First-principles data

Task: estimate the rVV10 result for an ultrathin sheet of monoclinic RhGaSe3 (space group #11) (3 layers thick).
Answer: ionization energy 5.50 eV

Task: estimate the r²SCAN result for the (1 1 0) face of orthorhombic InGaNAs (space group #26) (6.6-Å-thick slab).
Answer: ionization energy 5.39 eV

Task: estimate the r²SCAN result for the (0 1 0) face of orthorhombic ordered Ga0.4Al0.6P0.8As0.2 (space group #44) (7.8-Å-thick slab).
Answer: ionization energy 5.75 eV

Task: estimate the HISS result for the (1 0 0) face of tetragonal CsGdTe4 (space group #125) (6.8-Å-thick slab).
Answer: ionization energy 5.38 eV

Q: What does LAK give for an ultrathin sheet of hexagonal SnSSe (space group #186) (2 layers thick) (remark: doubtful)?
A: The ionization energy is 6.81 eV.

Q: What does r²SCAN give for the (010) surface of Ag2SnSe3 (space group Cmc21) (7.3 Å film)?
A: The ionization energy is 5.59 eV.

Q: What does r2SCAN+D4 give for an ultrathin sheet of trigonal GaTeSiAs (space group #156) (3 layers thick) (remark: doubtful)?
A: The ionization energy is 5.55 eV.

Task: estimate the r²SCAN result for the (10-10) face of hexagonal Ca3STe2 (space group #194) (7.3-Å-thick slab) (remark: doubtful: the cells may differ in a second way, such as a distortion that only some of them made, so their differences needn't come from the stated change).
Answer: ionization energy 4.09 eV

Q: What does HSE06 give for the (1 1 0) face of orthorhombic Ca3PbH2 (space group #63) (20.8-Å-thick slab)?
A: The ionization energy is 3.15 eV.

Task: estimate the AM05 result for the (11-20) face of rhombohedral Rb2O (space group #166) (4.2-Å-thick slab) (remark: doubtful: the cells may differ in a second way, such as a distortion that only some of them made, so their differences needn't come from the stated change).
Answer: ionization energy 1.05 eV

Q: What does LDA give for the (11-20) face of B4 MgS (14.1-Å-thick slab)?
A: The ionization energy is 6.72 eV.

Q: What does r²SCAN give for the (11-20) surface of InAl3P2As2 (space group R3m) (4.0 Å film)?
A: The ionization energy is 5.97 eV.

Task: estimate the HSE06 result for the (11-20) surface of Sr2YSbO6 (space group R-3) (8.8 Å film).
Answer: ionization energy 6.61 eV

Task: estimate the r²SCAN result for the (1 0 0) face of tetragonal CsKS (space group #129) (10.1-Å-thick slab).
Answer: ionization energy 2.99 eV

Task: estimate the PBEsol result for the (010) surface of Pb4SnSe4Te (space group Cm) (4.3 Å film).
Answer: ionization energy 4.66 eV

Task: estimate the PBEsol result for the (1 0 0) face of tetragonal Cs2TiClBr5 (space group #107) (3.7-Å-thick slab).
Answer: ionization energy 6.26 eV

Task: estimate the MS-PBEl result for the (100) surface of In6PSb5 (space group C2) (20.4 Å film).
Answer: ionization energy 4.53 eV

Task: estimate the PBEsol result for the (0 1 0) face of monoclinic In3Al2N3P2 (space group #8) (5.4-Å-thick slab).
Answer: ionization energy 5.00 eV

Q: What does rev-vdW-DF2 give for the (11-20) face of rhombohedral KTaO3 (space group #148) (10.9-Å-thick slab)?
A: The ionization energy is 6.55 eV.

Q: What does LDA give for the (010) surface of CuPS (space group Pnma) (3.5 Å film)?
A: The ionization energy is 5.38 eV.

Q: What does r2SCAN+rVV10 give for an ultrathin sheet of monoclinic PtS2Cl2 (space group #12) (2 layers thick)?
A: The ionization energy is 7.04 eV.

Task: estimate the r2SCAN+D3(BJ)-ATM result for the (11-20) face of rhombohedral Ba4N2HBr (space group #166) (10.0-Å-thick slab).
Answer: ionization energy 2.25 eV

Task: estimate the optB86b-vdW result for a (10-10) film of Li3YAs2 (about 11 Å thick (on the ordered crystal's own axes), with Na for the outermost Li).
Answer: ionization energy 3.14 eV

Q: What does SCAN+rVV10 give for the (0 1 0) face of monoclinic Ba5SnS6 (space group #12) (6.6-Å-thick slab)?
A: The ionization energy is 2.96 eV.

Q: What does HSE06 give for the (10-10) face of rhombohedral Ag2PbMnCl6 (space group #148) (7.7-Å-thick slab)?
A: The ionization energy is 7.49 eV.

Task: estimate the LDA result for a (100) slab of K2CaBr4 (film thickness ~12 Å, plane indexed on the ordered lattice).
Answer: ionization energy 6.30 eV

Task: estimate the PBEsol+D3(BJ) result for the (1 0 0) face of tetragonal Mg2ZnO3 (space group #129) (9.0-Å-thick slab).
Answer: ionization energy 4.31 eV

Q: What does HSE06+D3(BJ) give for an ultrathin sheet of rhombohedral Po3Bi2 (space group #166) (2 layers thick)?
A: The ionization energy is 4.92 eV.

Task: estimate the OFR2 result for an ultrathin sheet of monoclinic ordered W0.4Mo0.6S0.4Se1.6 (space group #8) (2 layers thick) (remark: doubtful).
Answer: ionization energy 5.12 eV

Task: estimate the LDA result for the (10-11) face of trigonal Ba2SH2 (space group #164) (10.2-Å-thick slab).
Answer: ionization energy 3.39 eV

Task: estimate the N12 result for the (1 0 1) face of tetragonal BaAl2Te4 (space group #125) (7.8-Å-thick slab).
Answer: ionization energy 4.95 eV

Q: What does PBEsol give for the (1 0 0) face of tetragonal Na2AgPO4 (space group #121) (9.6-Å-thick slab)?
A: The ionization energy is 4.69 eV.